| crystal | space group | system | theory | remark | volume [Å³ per atom] |
|---|---|---|---|---|---|
| BaSnO2 | P4mm | -2.25% biaxial strain in the (001) plane | DFT-LDA | doubtful: it relaxed to a cell whose proportions differ from the given one's by over 8% | 17.3 |
| ZrHf2SiO8 | P-4m2, tetragonal | - | MACE-MPA-0 (machine-learned potential) | - | 11.0 |
| ordered Sn0.75Si0.25 | R3m, rhombohedral | - | GFN1-xTB (tight binding) | - | 30.7 |
| cubic lithium bismuthide | - | - | PET-OMat-S (machine-learned potential) | - | 19.0 |